Simulation summary

compound	theory	remark	activation energy relative to the separately adsorbed reactants [eV]
CH2CHCCH2 + O → CH2CHCCH + OH reaction with all species adsorbed on Mo(110)	r2SCAN+rVV10//rev-vdW-DF2	the same calculation in rev-vdW-DF2 missed its lab check; a lower path, on which other bonds change too, may exist	1.60
CH2C(CH)O + O → CH2C(C)O + OH reaction with all species adsorbed on Ru(10-11)	optB88-vdW//rev-vdW-DF2	the same calculation in rev-vdW-DF2 missed its lab check	1.37
RhF6 + Si → RhF5 + SiF reaction with all species adsorbed on Rh(111)	optB88-vdW//rev-vdW-DF2	the same calculation in rev-vdW-DF2 missed its lab check; the top lies below the separated reactants or products	-0.08